We ran DFT-r2SCAN on a Ga atom (bonded to 4 O; 3.59 Å from the defect) at an O vacancy holding two H (charge +2; as one H on metal and a hydroxyl; the missing O was bonded to 2 In, 1 Ga and 1 Zn; nearest metals Ga at 1.9 Å, In at 2.2 Å, In at 2.6 Å, Zn at 2.6 Å and Zn at 3.5 Å) in amorphous InGaZnO4 with a low mass density of 4.75 g cm⁻³ (remark: not checked against measurements; a learned potential made the glass; without the cell's charged background, about 0.2 eV higher per unit of positive charge; with the core hole its sign may differ) and found that its initial-state Ga 1s binding-energy shift (relative to its element's mean in the defect-free film) is 0.15 eV and its initial-state Ga 1s binding-energy shift (relative to the same atom without the defect) is 0.12 eV.

We ran harmonic transition-state theory on rev-vdW-DF2 on RuF* dissociation to Ru* and F* on Ru(0001) at a preadsorbed I coverage of 5.9 nm⁻² (1.02 nm² cell) (remark: this method missed its lab check on clean surfaces' barriers; the barrier may be too high, as the path starts above the reactants' lowest state) and found that its log10 of the forward rate constant in s⁻¹ (200 °C) is 7.3, its log10 of the forward rate constant in s⁻¹ (300 °C) is 8.3, its log10 of the forward rate constant in s⁻¹ (400 °C) is 9.0 and its log10 of the backward rate constant in s⁻¹ (300 °C, per site at unit coverages) is 8.0.

When tin on the aluminum site in wurtzite AlN (charge -1, no free-carrier scattering, 1e20 defects/cm³) is calculated with r2SCAN + T-matrix and Boltzmann transport (remark: this method missed its lab check on dopants that give free carriers; the defect's scattering is probably a little low), the mean phonon-defect scattering rate from the force-constant change alone (2 THz) is 4.6 ns⁻¹, the mean phonon-defect scattering rate from the force-constant change alone (3 THz) is 85 ns⁻¹, the mean phonon-defect scattering rate from the force-constant change alone (4 THz) is 350 ns⁻¹, the mean phonon-defect scattering rate from the force-constant change alone (6 THz) is 89 ns⁻¹, the mean phonon-defect scattering rate from the force-constant change alone (8 THz) is 120 ns⁻¹ and the mean phonon-defect scattering rate from the force-constant change alone (12 THz) is 120 ns⁻¹.

When the reaction O-H* + MoCl5 → O-MoCl4* + HCl at a full inhibitor layer of bis(dimethylamino)dimethylsilane (bound by SiMe2(NMe2)2 + H* → SiC4H12N* + C2H7N; 1.4 per nm²), less one molecule per cell, on Cu2O(100) with 5.6 bridging OH per nm² (a model of copper's native oxide) (1.43 nm² cell) is calculated with optB88-vdW//r2SCAN+rVV10 (remark: not checked against measurements), the transition-state energy (relative to the separated reactants) is -1.95 eV, the activation barrier (from the adsorbed state) is 0.53 eV, the shift of the transition-state energy by the inhibitor (inhibited less uninhibited surface, each at its best site) is -0.23 eV, the reaction energy (from the separated reactants to the adsorbed products) is -2.40 eV and the reaction energy (from the separated reactants to the separated products) is -2.03 eV.

We ran r2SCAN+rVV10 on Ni_4 cluster adsorbed on Ag(111) (unreacted with the surface) (remark: this method missed its lab check) and found that its energy of the heaped or upright form less the flat-lying form is -0.03 eV.

We ran transition-state theory with Eckart tunneling on ωB97M-V//ωB97X-D3(BJ) on the gas-phase abstraction Ru(C2H5)Cp(CO)2 + H → Ru(CH3CH)Cp(CO)2 + H2 (remark: not checked against measurements) and found that its log10 of the reaction probability per collision (100 °C, high-pressure limit) is -4.3, its log10 of the reaction probability per collision (200 °C, high-pressure limit) is -3.9, its log10 of the reaction probability per collision (300 °C, high-pressure limit) is -3.6 and its log10 of the reaction probability per collision (400 °C, high-pressure limit) is -3.4.

We ran LAK on ScAu4 (I4/m, No. 87) (r2SCAN structure) and found that its mean Fermi velocity is 7.79 ×10⁵ m/s.

We ran PBE0-D3(BJ) on the gas-phase reaction Rh(C5Me5)(chd) + NH3 → Rh(NH2)(chd) + C5Me5H (chd: 1,3-cyclohexadiene) (remark: not checked against measurements) and found that its reaction enthalpy at 298 K is 205.4 kJ/mol and its reaction entropy at 298 K and 1 bar is 46 J/(mol K).

When an F atom (bonded to Ir of the surface) of adsorbed atomic F on Ir(111) (clean surface) (coverage 0.98 per nm²) is calculated with RPBE ΔSCF on r2SCAN+rVV10 geometries (remark: its lab check passed, but had no case like this), the core-level F 1s binding energy (from the Fermi level, calibrated to one measured line) is 681.89 eV.

When a Br atom (bonded to 2 Zn of the surface; accepting an H bond from O) of reacted HBr (split into Br (on Zn) and H (on O)) on hydroxylated wurtzite ZnO(0001) (5.6 bridging OH/nm²) (coverage 0.92 per nm²) is calculated with r2SCAN on r2SCAN+rVV10 geometries (remark: the slab has an unscreened polarization field; other products may be lower), the Bader charge of Br (ground state) is -0.66 e, the Bader charge of Br (with the core hole, counting its charge) is 0.05 e and the adsorbate's gain of Bader electrons with the core hole (which overstates the charge transfer) is 0.29.

When a Ge dangling bond (backed by three Ge) near the interface of SiO2 on Ge(001) (1.1 Å into the Ge from interface 2, total charge 0, reaction: Ge• + H2 → Ge-H + H) is calculated with RPBE (remark: one path at one site in one model; a doubtful saddle; no saddle lies above both ends; not checked against measurements), the energy of the transition state relative to the neutral dangling bond alone and H2 in the gas is 1.84 eV.

We ran r2SCAN + Boltzmann transport with a constant relaxation time on ZrGeTe (P4/nmm, No. 129) (r2SCAN structure) (remark: this method missed its lab check on Hall coefficients for a constant mean free path; so anisotropic that a polycrystal's value can lie far from the mean) and found that its ordinary weak-field Hall coefficient at 295 K (negative if electron-like) (field along a) is -7.76 ×10⁻¹⁰ m³/C, its ordinary weak-field Hall coefficient at 295 K (negative if electron-like) (field along c) is 2.15 ×10⁻¹⁰ m³/C and its ordinary weak-field Hall coefficient at 295 K (negative if electron-like) (averaged over directions) is -4.46 ×10⁻¹⁰ m³/C.

We ran optB88-vdW//rev-vdW-DF2 on the reaction Al(Me-amd)(C2H5)2* → Al(Me-amd)(C2H5)* + C2H5* on Al/Ni-terminated NiAl(110) (Me-amd: N,N'-dimethylacetamidinate) (remark: the same calculation in rev-vdW-DF2 missed its lab check) and found that its activation barrier from the adsorbed reactant is 0.26 eV and its energy of the transition state relative to the gas-phase reactant is -1.31 eV.

When polar orthorhombic (Pca21) Hf0.5Zr0.5O2 with Te on 3.12% of the cation sites (stress-free, one quasi-random Zr16Hf15TeO64 cell, uniform polarization reversal with oxygen crossing the cation planes, through Pbcm) is calculated with HSE06 on r2SCAN+rVV10 geometries, the computed band gap (at the transition state) is 4.63 eV.

When arsenic on the oxygen site in α-Ga2O3 (charge -1) is calculated with r2SCAN + T-matrix (remark: not checked against measurements; the defect's scattering is probably a little low; a weak resonance can come from the cell's size), the resonant phonon-scattering frequency is 2.0 THz.

When indium on the gallium site in wurtzite GaN (P63mc, No. 186) (neutral, 1e20 defects/cm³) is calculated with HSE06 (partly with r2SCAN force constants) + T-matrix and Boltzmann transport (remark: the same calculation in r2SCAN missed its lab check), the mean phonon-defect scattering rate from the force-constant change alone (1 THz) is 0.012 ns⁻¹, the mean phonon-defect scattering rate from the force-constant change alone (1.5 THz) is 0.064 ns⁻¹, the mean phonon-defect scattering rate from the force-constant change alone (2 THz) is 0.23 ns⁻¹, the mean phonon-defect scattering rate from the force-constant change alone (3 THz) is 1.8 ns⁻¹, the mean phonon-defect scattering rate from the force-constant change alone (4 THz) is 18 ns⁻¹ and the mean phonon-defect scattering rate from the force-constant change alone (6 THz) is 12 ns⁻¹.

We ran HSE06 on r2SCAN+rVV10 geometries on the 180° ferroelectric domain wall parallel to (110) in the polar orthorhombic (Pca2_1) phase of HfO2 (with the tetragonal pattern reversed and the polar layers in register) (remark: not checked against measurements; the true top may be higher) and found that its barrier for the whole wall to move one step (with oxygen crossing the cation plane) is 55.3 mJ/m².

When the antiphase boundary with (110) as its boundary plane in RhAl (Pm-3m, No. 221) (with a shift of 1/2[1-11], after sliding sideways from the ideal structure) is calculated with LDA on r2SCAN geometries (remark: the same calculation in r2SCAN missed its lab check), the fault energy is 698 mJ/m².

When dissociative electron attachment to gas-phase GaCl3(OH2) giving GaCl2(OH2)⁻ (a weakly bound complex of fragments) + Cl is calculated with CCSD(T)//ωB97X-D3(BJ) (remark: not checked against measurements), the thermochemical threshold energy at 0 K is 1.38 eV.

We ran LC-ωPBE-D3(BJ)/SMD//B3LYP-D4 on Si-Si oxidation in the Si(OH)3-SiH3 silicon cluster model by H2O2(aq) (6 further explicit waters, etchant at 1 mol/L, multistep oxidation) (remark: this method missed its lab check; the change with temperature is unreliable) and found that its log10 of the Eyring rate per bond in s⁻¹ (80 °C, 1 mol/L of etchant) is -5.9.

When interstitial aluminum in corundum (Al2O3) (charge -2, spin 1/2, about C3 symmetry, nucleus: O with 3 Al at 1.75 to 1.80 Å, 2.96 Å from the atom with the most spin, mean of 3 alike) is calculated with DFT-HSE06 (remark: the state is in doubt; the sign means little, as η is near 1), the quadrupole coupling eQVzz/h of ¹⁷O is -3.51 MHz and the field-gradient asymmetry η is 0.90.

When interstitial H at the metastable form of the coincidence interface of C54 TiSi2(001) with N-terminated TiN(111) (one solute atom per 1.38 nm², matched at 7:19 surface cells, rotated by 4.2°, TiN strained by -3.1% and -3.6%, with a the shortest axis and c the longest) is calculated with RPBE (remark: not checked against measurements; an idealized interface, with no sites tried inside the TiN; the clean interface may be only metastable), the segregation energy from an interstitial site in bulk TiSi2 (negative if bound) (most stable site) is -0.65 eV.

We ran r2SCAN+rVV10//rev-vdW-DF2 on the reaction MoCl* → Mo* + Cl* on Mo/N-terminated β-Mo2N(001) (remark: the same calculation in rev-vdW-DF2 missed its lab check) and found that its activation barrier from the adsorbed reactant is 0.54 eV.

When the reaction CF3COOH → O2CCF3* + H* (opening one of the surface's Si-O bonds) on OH-terminated amorphous SiO2 (4.1 OH nm⁻²) (1.45 nm² cell) is calculated with ωB97M-V//r2SCAN+rVV10 (remark: not checked against measurements; one patch of a glass that a learned potential made; the slab has a lower form), the reaction energy (from the separated reactants to the adsorbed products, with the surface annealed) is -0.61 eV.

When the gas-phase dissociative ionization e⁻ + MoO2F → MoOF + O⁺ + 2 e⁻ is calculated with r2SCAN-D4//ωB97X-D3(BJ) (remark: not checked against measurements), the thermochemical threshold energy at 0 K is 20.18 eV.

When the ligand substitution [Ca(H2O)9]²⁺ + NH3 ⇄ [Ca(NH3)(H2O)7]²⁺ + 2 H2O in aqueous medium is calculated with LC-ωPBE-D3(BJ)/SMD//B3LYP-D4 with no outer waters (remark: the same calculation in ωB97M-V/SMD missed its lab check; the method's mean absolute error on like measurements is 8.8 log units), the log10 of the binding constant at 25 °C is 5.5.

When a freestanding 1.79 nm thick membrane with (100) surface orientation, made of NiSi (Pnma, No. 62) (28 atomic layers, both faces Si-terminated and cut 0.87 Å above the next Ni layer) is calculated with DFT-r2SCAN, the density of states at the Fermi level is 0.457 states/(eV atom).

When SiBr2Cl* → SiBr2* + Cl* on the Si-terminated tetragonal WSi2(112) surface is calculated with RPBE//rev-vdW-DF2 (remark: not checked against measurements), the reaction energy (each species adsorbed separately) is -0.26 eV.

When Hf-O bond breaking by aqueous H2O2 in the HfF3-OSi(OH)3 cluster model of Hf silicate without splitting the etchant's O-O bond (3 further explicit waters, etchant at 1 mol/L, a path on which the metal first binds the new group) is calculated with LC-ωPBE-D3(BJ)/SMD//B3LYP-D4 (remark: this method missed its lab check; the change with temperature is unreliable; the metal has fewer neighbors than in many solids, so may react far more easily than its film; the metal may hold too few waters; ωB97M-V's barriers on metals are below measured ones; forms with a further bridge, which can be much lower, were left out), the log10 of the Eyring rate per bond in s⁻¹ (80 °C, 1 mol/L of etchant) is 2.9.

We ran PBEsol on r2SCAN geometries on zinc on the nitrogen site in WN (Pm-3m, No. 221) (rich limits set by the pure elements or spontaneous vacancies, ignoring other compounds) (remark: not checked against measurements) and found that its solution energy (W-rich, Zn from bulk Zn) is 2.33 eV and its solution energy (N-rich, Zn from bulk Zn) is 3.42 eV.

When the reaction SiH3Cl(g) → SiH2Cl* + H* (dissociative adsorption) at the two atoms of one dimer (bare Ge and bare Ge) on unpassivated, adsorbate-free Ge(001) surface, 2×1 (2.56 nm² cell) is calculated with transition-state theory on r2SCAN+rVV10 (remark: this method missed its lab check on barriers), the log10 of the rate of crossing the barrier in s⁻¹ (from the gas at 1 Torr, per free site, 300 °C) is 1.2, the log10 of the rate of crossing the barrier in s⁻¹ (from the gas at 1 Torr, per free site, 400 °C) is 1.3, the log10 of the rate of crossing the barrier in s⁻¹ (from the gas at 1 Torr, per free site, 500 °C) is 1.4, the log10 of the rate constant of crossing the barrier in s⁻¹ (from the adsorbed state, 300 °C) is 8.8, the log10 of the rate constant of crossing the barrier in s⁻¹ (from the adsorbed state, 400 °C) is 9.3 and the log10 of the rate constant of crossing the barrier in s⁻¹ (from the adsorbed state, 500 °C) is 9.7.

When NO adsorbed on H-terminated Si(100)-(2×1) with one H per dimer atom (coverage 0.85 per nm², intact) is calculated with RPBE-D3//r2SCAN+rVV10 (remark: not checked against measurements; at best metastable, as a reacted form is lower in r2SCAN+rVV10), the adsorption energy (negative if bound) is -0.14 eV.